First-principles data

Within LAK, Al2Ag2La [#139] (at 6 GPa) is found to have a density of states within about 0.2 eV of the Fermi energy of 0.530 states/eV per atom.
Within GAM, In2Ni3Se2 shandite is found to have a density of states within about 0.2 eV of the Fermi energy of 0.578 states/eV per atom.
Zn2RuHf3 [#123] was studied in LAK (remark: doubtful: the cell isn't fully relaxed), where its density of states within about 0.2 eV of the Fermi energy equals 0.270 states/eV per atom.
Within DFT (PBEsol), Pt3Nb [#123] (in the unit cell of MoPt3) is found to have a density of states within about 0.2 eV of the Fermi energy of 0.722 states/eV per atom and an average v_F of 6.079 10⁵ m/s.